r2SCANh predicts that Al7PSb6 (space group I-4m2) (+1% uniaxial strain along [100]) has a computed band gap Eg of 1.56 eV.

r2SCAN predicts that In5GaP4Sb2 (space group Pm) has a unit-cell edge length a of 7.418 Å, a lattice parameter b of 4.274 Å, a c-axis length of 10.48 Å, a density of 5.053 g/cm³, an average nearest-neighbour interatomic distance of 2.540 Å and a cell angle beta (conventional cell) of 90.05 °.